DFT results

| formula | space group | case | theory | remark | net spin magnetisation per cell [μB] | largest on-site spin moment [μB] |
|---|---|---|---|---|---|---|
| InGaAlN$_3$ | #186 | neutral missing nitrogen atom (next to 1 Ga and 3 In), 48 atoms/cell | r²SCAN+D3(BJ) | doubtful | 0.375 | 0.020 |
| barium indate (Ba$_2$In$_2$O$_5$) | #15 | neutral missing barium atom (site 2 of 2), 36 atoms/cell | PBEsol+D3 | - | 1.958 | 0.741 |
| Zr$_2$TiGeO$_8$ | #35 | neutral missing zirconium atom (site 2 of 2), 24 atoms/cell | LAK | - | 4 | 0.981 |
| Ba$_2$F$_2$BrI | #99 | neutral native fluorine interstitial, 24 atoms/cell | DFT (r2SCAN) | doubtful | 0.333 | 0.107 |